Computed values

hexagonal Tl2Si4O9 in P6_3/m
functional: r²SCAN
cell volume per atom: 12.5 Å³/atom

Nd2Ti2O7 pyrochlore
functional: r²SCAN
E_form: -3.55 eV atom⁻¹

cubic NaIrO3 in Pm-3m
functional: r²SCAN
E_form: -1.01 eV atom⁻¹

orthorhombic AlPO4 in C222_1
functional: HSE06, on the structure from r²SCAN+rVV10, of the electrons alone, at long wavelengths
HSE06 refractive index: 1.482
Δn (HSE06): 0.006
experimental value: AlPO4 (berlinite, P3121): refractive index 1.524 (at 589 nm)

tetragonal FeSb2O4 in P4_2/mbc
functional: r²SCAN
magnetic moment per atom: 0.00 Bohr magnetons per atom

pyrochlore Hg2Ta2O7
functional: r²SCAN+rVV10
E_form: -2.20 eV atom⁻¹

monoclinic RuRhAs2 in P2_1/m
functional: linear response in r²SCAN
electron-phonon mass enhancement parameter λ: 0.51

trigonal AgNbCl6 in P312
functional: r²SCAN+rVV10
mass per unit volume: 3.30 g/cm3
decomposition energy (negative if stable): 33 meV atom⁻¹
E_coh per atom: 3.55 eV atom⁻¹

tetragonal LiInI in P4/nmm
functional: r²SCAN+rVV10, from the optical spectrum
plasma frequency of the conduction electrons: 4.15 eV

cubic ZrGe in Fm-3m
functional: PBEsol, at 300 K with vibrations
mean atomic volume at T = 300 K from the PBEsol functional with lattice vibrations: 19.97 Å³/atom

tetragonal LiScO2 in I4_1/amd
functional: HSE06
calculated minimum direct band gap: 5.75 eV

triclinic K3ReNCl5 in P1
functional: rev-vdW-DF2
magnetic moment per atom: 0.00 Bohr magnetons per atom